Simulation summary

RbCrTeO6 in P312, trigonal, pressure: 15 GPa by PBEsol+DMFT → largest lasting moment of a d shell in the paramagnet 1.006 μB, largest instantaneous moment of a d shell 1.825 μB, mass enhancement of the quasiparticles 4.209
silver metaphosphate in R-3, rhombohedral, fixed AgVO3 cell by LDA → electron effective mass 0.24 m_e
SrMgAg5 in I-4m2, tetragonal by PET-MAD-S 1.6 (machine-learned potential) → shear modulus (Hill average) 24.61 GPa, Young's modulus (Hill average) 64.93 GPa, elastic constant C11 94.32 GPa, elastic constant C12 53.85 GPa, elastic constant C13 32.41 GPa, elastic constant C33 112.8 GPa
CaYCu2Ga in Imm2, orthorhombic, fixed CaYIr2Ga cell by LDA → calculated band gap 0.00 eV